crystal  case  functional  remark  ⟨ICOHP⟩ of Br–Ga bonds, added Br bound to 1 Ga [eV]  mean ICOBI per Br–Ga bond, added Br with 1 Ga neighbors
GaN(10-10) terminated by one NH₂ per top Ga and one H per top N, after NH₂→Br substitution of 1.0 per nm²  cell area 0.99 nm²  r2SCAN+rVV10  from a provisional projection  -5.66  0.78